DFT results

crystal  case  functional  remark  result
MoF4 adsorbed on Mo(110)  -  detailed balance with unit sticking on RPBE//rev-vdW-DF2  the same calculation in rev-vdW-DF2 missed its lab check on binding energies  desorption rate constant at 200 °C, log10(k/s⁻¹) -9.4; desorption rate constant at 300 °C, log10(k/s⁻¹) -4.5; desorption rate constant at 400 °C, log10(k/s⁻¹) -1.0
silicon–rubidium neutral-atom pair in isolation  lowest electronic state obtained, classical binary collision, repulsive part of the potential only, energy in the centre-of-mass frame  scalar-relativistic CCSD(T)  not checked against measurements  diffusion cross section at 100 eV 4.01 Å²; diffusion cross section at 300 eV 2.22 Å²; diffusion cross section at 1000 eV 1.06 Å²; diffusion cross section at 3000 eV 0.490 Å²